{"formula": "HfCrFeAl", "sg": "F-43m, cubic", "xc": "MS-PBEl", "largest single-site spin moment (m_max) [μ_B]": 3.241}
{"formula": "(110)-oriented IrNiSi surface", "sg": "F-43m, cubic", "case": "11.5 Å thick film", "xc": "r²SCAN", "calculated band gap Eg [eV]": 0.00}